LAK on r2SCAN geometries run on amorphous InGaZnO₄, O atom (bonded to 2 In and 2 Ga; to 1 In and 2 Ga without the defect; 3.62 Å from the defect) at an O vacancy (charge +2; the missing O was bonded to 2 Ga and 1 Zn; nearest metals Zn at 1.6 Å, Ga at 2.3 Å, Ga at 2.3 Å, Ga at 2.6 Å and Ga at 3.2 Å) (remark: such values missed their lab check; a learned potential made the glass) finished: ¹⁷O NMR quadrupolar coupling parameter C_Q = 4.46 MHz
HSE06 on r2SCAN geometries run on a-In–Ga–Zn–O with cation ratio In:Ga:Zn = 2:1:1, O atom (bonded to 2 In and 1 Ga; to 2 In, 1 Ga and 1 Zn without the defect; 3.84 Å from the defect) at interstitial H (charge +1; as a hydroxyl; nearest metals In at 2.6 Å, Ga at 2.6 Å, In at 2.6 Å, Ga at 2.6 Å and In at 2.9 Å) (remark: such values missed their lab check; a learned potential made the glass; includes a lasting rearrangement of the glass) finished: ¹⁷O NMR quadrupolar coupling parameter C_Q = 5.84 MHz
r2SCAN with semicore states run on amorphous In-Zn-O with In:Zn = 1:1, O atom (bonded to 2 In and 2 Zn at 2.06 to 2.27 Å), undefected host, quenched structure no. 3 (remark: such values missed their lab check; a learned potential made the glass) finished: ¹⁷O NMR quadrupolar coupling parameter C_Q = 1.53 MHz
r2SCAN with semicore states run on a-In–Ga–Zn–O with cation ratio In:Ga:Zn = 2:2:1, O atom (bonded to 2 In and 1 Ga at 1.82 to 2.23 Å), undefected host, quenched structure no. 2 (remark: such values missed their lab check; a learned potential made the glass) finished: ¹⁷O NMR quadrupolar coupling parameter C_Q = 4.87 MHz